First-principles data

compound	space group	system	method	remark	result	measured
LaPt4Au8	I4/mmm	Ag substituting for Pt, 6.25% Ag	r2SCAN	-	cell parameter a 9.235 Å; c-axis lattice parameter 5.671 Å; average distance from the impurity site to the 10 nearest atoms 2.803 Å; volumetric strain based on volume per atom 0.203 %	-
titanium nitride Ti2N	P-31m	-	MACE-MPA-0 (machine-learned potential)	without LO-TO splitting	maximum zone-center phonon frequency (no LO-TO splitting) 549 cm⁻¹	-
scandium oxide Sc3O	R-3c	(10-10) slab, 8.1 Å thick film	HSE06	doubtful: it includes the strain energy of another functional's geometry	surface energy σ 1.19 J/m2	-
Ti4V3C3N4	R3m	-	PBEsol	-	density of states N(E) averaged over approximately EF ± 0.4 eV 0.482 states/eV per atom	-
InGa2AlP4	P3m1	Tl substituting for In, 1 in 4	HSE06	-	energy of substitution 1.09 eV	-
Sc-Zn-In compound Sc2Zn3In3	Pmmm	substitutional Lu impurity at the Sc site (Lu_Sc), on 1 of 8 sublattice sites	HISS	-	density of states N(E) averaged over approximately EF ± 0.4 eV 0.363 states/eV per atom	-
In-Al compound InAl2	P-3m1	substitutional Ga impurity at the Al site (Ga_Al), on 1 of 18 sublattice sites	r2SCAN	-	density of states N(E) averaged over approximately EF ± 0.4 eV 0.394 states/eV per atom	-
titanium vanadium oxide Ti2VO6	Pnnm	(100) slab, 4.7 Å thick film	HSE12s	doubtful: this k-mesh is coarse for a metal	valence band maximum below the vacuum level 7.89 eV	-
Ta-Ni-Cu compound TaNi4Cu	F-43m	neutral C interstitial (C_i), 24-atom supercell, elemental reference states	r2SCAN	-	formation energy E_f 2.16 eV	-
Mn2N	P-31m	O substituting for N (site 1 of 2), 1 in 9	HSE06	-	total magnetization of the cell 58.74 μ_B; maximum local spin moment 3.576 μ_B	-
SbSeO	C2	freestanding sheet, 3-layer slab	HLE17	-	E_vac − E_CBM 4.65 eV	-
Pb4O2SBr2(010) surface	C2/m	4.1 Å thick film	LDA	-	valence band maximum below the vacuum level 5.23 eV	-
Sr2MgIr3Sb4	P-4m2	-	r2SCAN+SOC	-	density of states N(E) averaged over approximately EF ± 0.4 eV 0.485 states/eV per atom	-
LaFI2	P63/mmc	sheet, 2 layers	TPSS	-	calculated band-gap energy 2.77 eV	-
Mg-Zn-Al compound Mg2Zn3Al2	-	film with its surfaces parallel to the (010) planes, thickness ≈ 10 Å, indices referred to the ordered cell, Cd substituted for the outermost Mg	HSE06	-	density of states N(E) averaged over approximately EF ± 0.2 eV 0.375 states/eV per atom	-
niobium selenide NbSe2	P63/mmc	-	rVV10	-	cell parameter a 3.514 Å; c-axis lattice parameter 25.25 Å	a = 3.44, c = 25.24 Å (4H, phase reported at Nb excess x 0.05-0.17)
lead oxide PbO2	Pnma	substitutional Nb impurity at the Pb site (Nb_Pb), doped with 12.5% niobium	PBEsol	-	density of states N(E) averaged over approximately EF ± 0.4 eV 0.100 states/eV per atom	-
thallium copper hafnium sulfide TlCuHfS3	Cmcm	(110) slab, 7.1 Å thick film	r2SCAN+SOC	doubtful: it includes the strain energy of another functional's geometry	surface energy σ 0.51 J/m2	-
Sr-Mg-Zn compound SrMgZn	P4/nmm	-	PBEsol	-	ΔEf -0.15 eV/atom	-
Mo-Ni-Ga compound MoNi14Ga	P4/mmm	neutral vacancy on the Ni sublattice (V_Ni) (site 2 of 5), 32-atom supercell, elemental reference states	r2SCAN	-	formation energy E_f 1.19 eV	-
BeCu2SiSe4	I-42m	substitutional S impurity at the Se site (S_Se), on 1 of 16 sublattice sites	BEEF-vdW	-	calculated width of the largest electronic gap close to EF 0.629 eV; calculated highest occupied to lowest unoccupied eigenvalue gap 0.629 eV	-
strontium sulfide Sr4S3	R-3m	-	PET-MAD-S 1.6 (machine-learned potential)	-	Hill shear modulus 22.37 GPa; Young's modulus (Voigt–Reuss–Hill average) 55.72 GPa; elastic stiffness c11 71.27 GPa; elastic stiffness c12 21.62 GPa; elastic stiffness c13 18.96 GPa; elastic stiffness c33 67.38 GPa	-
In7As2Sb5	C2/m	neutral antisite Sb on the As sublattice (Sb_As), 42-atom supercell, elemental reference states	PBEsol	-	formation energy E_f 0.17 eV	-
Rh-Cu-Zn-Ga compound Rh4CuZnGa2	P4/mmm	neutral antisite Rh on the Zn sublattice (Rh_Zn), supercell of 32 atoms	r2SCAN+D3(BJ)-ATM	-	density of states N(E) averaged over approximately EF ± 0.4 eV 0.671 states/eV per atom	-
Fe-Co-Ga compound FeCoGa	I4mm	(100) slab, 7.1 Å thick film	PBEsol	-	average nearest-neighbor distance 2.358 Å; z_max − z_min of the slab's atomic positions 5.876 Å; separation of the closest pair of atoms 2.262 Å	-
Sc2PSe	Pmmn	-	PET-OMAD-S (machine-learned potential)	-	V/N 18.9 Å³ per atom	-
Cu2TiTe3	-	sheet	r2SCAN+SOC	-	density of states N(E) averaged over approximately EF ± 0.4 eV 0.256 states/eV per atom	-
Mg-Y-Al compound MgYAl4	P-3m1	(10-10) slab, 14.3 Å thick film	GAM	-	work function φ 3.40 eV	-
W-Co compound WCo3	-	film with its surfaces parallel to the (100) planes, thickness ≈ 8 Å, indexed as {0001} in the underlying hexagonal cell	LDA	-	density of states N(E) averaged over approximately EF ± 0.2 eV 1.189 states/eV per atom; spin polarization near the Fermi level -36.22 %; maximum local spin moment 0.767 μ_B	-
PtPdNi2	R-3m	(11-20) surface, 6.7 Å film	r2SCAN	-	density of states N(E) averaged over approximately EF ± 0.2 eV 0.697 states/eV per atom; spin polarization near the Fermi level -50.96 %; maximum local spin moment 1.172 μ_B	-
niobium tin germanide Nb5SnGe2	Fmmm	neutral antisite Nb on the Sn sublattice (Nb_Sn), 32-atom supercell, elemental reference states	HSE06	doubtful: it includes the strain energy of another functional's geometry	formation energy E_f 2.18 eV	-
CsVCl6	F-43m	Mo substituting for V, 1 in 4	r2SCAN	-	cell parameter a 10.19 Å; average distance from the impurity site to the 6 nearest atoms 2.330 Å; volumetric strain based on volume per atom 0.088 %	-